Simulation summary

r²SCAN+SOC run on Bi2TiHf3As2 (P-3m1), P-3m1 ordering, 50% unlike pairs (remark: doubtful: it includes the strain energy of another functional's geometry) finished: energy relative to the P3m1 order = 0.013 meV/atom
HSE06 run on Al6Cu2CoIr (P-3m1), P-3m1 ordering, 33% unlike pairs (remark: doubtful: it includes the strain energy of another functional's geometry) finished: energy relative to the P3m1 order = 0.442 meV/atom
r²SCAN+D3(BJ) run on BiSnAu2 (P-6m2), P-6m2 ordering, 100% unlike pairs (remark: doubtful: it includes the strain energy of another functional's geometry) finished: energy relative to the P3m1 order = 2.961 meV/atom
PET-MAD-S 1.6 (machine-learned potential) run on ZrHf3Sb2As2 (P-3m1), P-3m1 ordering, 5% unlike pairs finished: energy relative to the P3m1 order = 2.361 meV/atom
MS0 run on CdHgMg2Se4 (P31m) (remark: doubtful: it includes the strain energy of another functional's geometry) finished: energy relative to the P3m1 order = 0.248 meV/atom
vdW-DF run on Ga2NbZr3C2 (P-3m1), P-3m1 ordering, 17% unlike pairs (remark: doubtful: it includes the strain energy of another functional's geometry) finished: energy relative to the P3m1 order = 0.033 meV/atom
r2SCAN run on Th2NAsO (P2/m) finished: energy relative to the P3m1 order = 0.456 meV/atom
WC run on Zr3NbAl2C2 (P-6m2) (remark: doubtful: it includes the strain energy of another functional's geometry) finished: energy relative to the P3m1 order = 3.349 meV/atom
PET-OMat-S (machine-learned potential) run on Ti3VC2P2 (P-6m2), P-6m2 order with 15% unlike pairs finished: energy relative to the P3m1 order = 2.768 meV/atom
r2SCAN run on CrMo2HfN4 (P-6m2), P-6m2 ordering, 14% unlike pairs (remark: doubtful: it includes the strain energy of another functional's geometry) finished: energy relative to the P3m1 order = -0.034 meV/atom
AM05 run on Mo2NbHfN4 (P-3m1), P-3m1 ordering, 0% unlike pairs (remark: doubtful: it includes the strain energy of another functional's geometry) finished: energy relative to the P3m1 order = -2.962 meV/atom
HSE06 run on AlTiN2 (Pmmn) (remark: doubtful: it includes the strain energy of another functional's geometry) finished: energy relative to the P3m1 order = -123.4 meV/atom